According to ωB97X-D3(BJ), the gas-phase ligand exchange Rh(acac)(cod) + Al(CH3)2Cl → Rh(cod)Cl + Al(acac)(CH3)2 (acac: acetylacetonate, cod: 1,5-cyclooctadiene) has a r(Rh–O) of the reacting bond in the first reactant of 2.05 Å, a Rh-O Mayer BO (reacting bond, reactant 1) of 0.70, a Hirshfeld atomic charge on rhodium in reactant 1 of 0.34 e, a separation between the Al and Cl atoms of the second reactant's reacting bond of 2.11 Å, an Al–Cl Mayer bond order in the second reactant (reacting bond) of 1.14 and a charge on the aluminum centre in the second reactant by Hirshfeld partitioning of 0.58 e.
At the ωB97X-D3(BJ) level, the gas-phase protolysis Rh(hfac)(CO)2 + CH3CH(CH3)OH → Rh(CH3CH(CH3)O)(CO)2 + Hhfac (Hhfac: hexafluoroacetylacetone (enol), hfac: hexafluoroacetylacetonate) shows a r(Rh–O) of the reacting bond in the first reactant of 2.05 Å, a Rh-O Mayer BO (reacting bond, reactant 1) of 0.74, a Hirshfeld atomic charge on rhodium in reactant 1 of 0.25 e, a separation between the H and O atoms of the second reactant's reacting bond of 0.96 Å and a H–O Mayer bond order in the second reactant (reacting bond) of 0.98.